Simulation summary

Task: estimate the DFT (r2SCAN) result for Sr on Hf's site next to interstitial Cu in monoclinic HfO2 (space group P21/c) (charge +1).
Answer: Bader charge of O (one atom 3.0 Å from the defect's centre) -1.36 e, Bader charge of O (one atom 3.1 Å from the defect's centre, the lower in value of 2 sorts there) -1.36 e, Bader charge of O (mean over 2 atoms 3.1 Å from the defect's centre, the higher in value of 2 sorts there) -1.17 e, Bader charge of Hf (one atom 3.2 Å from the defect's centre) 2.60 e, Bader charge of O (one atom 3.5 Å from the defect's centre) -1.34 e and Bader charge of O (one atom 3.8 Å from the defect's centre) -1.34 e